Simulation summary

rock-salt MgO, +1.2% biaxial strain parallel to (110) / HSE06+BSE / refractive index at λ = 589 nm from the Bethe–Salpeter equation 1.858 [experiment: unstrained MgO (Fm-3m): refractive index = 1.74 (mean index)]
diamond (C), [111] axis strained uniaxially by -2.4% / HSE06+BSE / refractive index at λ = 589 nm from the Bethe–Salpeter equation 2.496 [experiment: unstrained C (diamond, Fd-3m): refractive index = 2.41 (average index)]
orthorhombic Ge₂N₂O [Cmc2₁, no. 36], [010] axis strained uniaxially by -2% / HSE06+BSE / refractive index at λ = 589 nm from the Bethe–Salpeter equation 2.112 [experiment: Ge2N2O (phase not stated): refractive index = 1.8 (film, GeO2 layer nitrided by long ammonia anneal)]
rhombohedral LaLu₃O₆ [R3, no. 146], cell parameters taken from LaY₃O₆ / HSE06+BSE / refractive index at λ = 589 nm from the Bethe–Salpeter equation 2.087
trigonal Mg₂O₃Zn [P3m1, no. 156], pressurized to 6 GPa / HSE06+BSE / refractive index at λ = 589 nm from the Bethe–Salpeter equation 1.860
tetragonal B₂NP [I4̄2d, no. 122], -3.6% biaxial strain parallel to (001) / HSE06+BSE / refractive index at λ = 589 nm from the Bethe–Salpeter equation 2.759
AlBN2 [P3m1] / HSE06+BSE / refractive index at λ = 589 nm from the Bethe–Salpeter equation 2.270
tetragonal AlB₄N₅ [I4̄, no. 82], ε_biax = +4.5% in the (001) plane, all other strains zero / HSE06+BSE / refractive index at λ = 589 nm from the Bethe–Salpeter equation 2.167
Mg6Se5S [P-62m] / HSE06+BSE / refractive index at λ = 589 nm from the Bethe–Salpeter equation 2.746
Hf3SnO8 [P-43m] / HSE06+BSE / refractive index at λ = 589 nm from the Bethe–Salpeter equation 2.274
Al4CO4 [Cmc21], +2.25% uniaxial strain along [001], other dimensions held / HSE06+BSE / refractive index at λ = 589 nm from the Bethe–Salpeter equation 1.915 [experiment: unstrained Al4CO4 (orthorhombic): refractive index = 1.985 (at 589 nm, least principal value)]
trigonal ordered Mg₀.₅Zn₀.₅S [P3m1, no. 156], pressurized to 8 GPa / HSE06+BSE / refractive index at λ = 589 nm from the Bethe–Salpeter equation 2.402